Computed values

When PtBe (R-3m) is calculated with DFT (r2SCAN), the magnetization M is 0.00 μB/atom. When the (0001) surface of Mg5Ni2ZnSb2Te4 (R3m) is calculated with DFT (r2SCAN) (remark: on the first side of (0001), with the saddle 0.56 eV below the gas), the r2SCAN E_act for surface dissociation of H2 (gas-phase initial state) is 0 eV.